Computed values

Compound	Case	Method	Remark	Apparent activation barrier, referenced to the gas-phase reactant [eV]
reaction Ru(EtCp)(dmpd)* → Ru(CH3C(CH)CHC(CH2)CH3)(EtCp)* + H* on Ru(0001) precovered with 5.0 O per nm²	1.59 nm² cell, dmpd: 2,4-dimethylpentadienyl	rev-vdW-DF2	this method missed its lab check on clean surfaces' barriers; any barrier to entering the layer is left out	-0.95